Compound; Symmetry; Theory; Result
rhombohedral NiHfO3; R-3, #148; r2SCAN+U, with HSE06's ε∞; highest Γ-point phonon frequency including LO–TO splitting 696 cm-1
orthorhombic Ba2CuO3; Immm, #71; r2SCAN+U, with PBEsol+U's ε∞; highest Γ-point phonon frequency including LO–TO splitting 530 cm-1
Ruddlesden-Popper Sr3Mn2O7; -; r2SCAN, with PBEsol+U's ε∞; "highest Γ-point phonon frequency including LO–TO splitting 691 cm-1; static birefringence Δn(0) 1.97"
orthorhombic Mn2TiO6; Pnnm, #58; r2SCAN+U, with HSE06's ε∞; "highest Γ-point phonon frequency including LO–TO splitting 822 cm-1; static birefringence Δn(0) 1.10"